Computed values

In4GaNAs4 (space group I-4, No. 82)
functional: PET-OMat-S (machine-learned potential)
isotropic shear modulus μ (Hill approximation): 30.62 GPa
polycrystalline Young's modulus (Hill): 78.27 GPa
elastic stiffness c11: 93.30 GPa
elastic stiffness c12: 37.37 GPa
elastic stiffness c13: 45.30 GPa
elastic stiffness c33: 86.90 GPa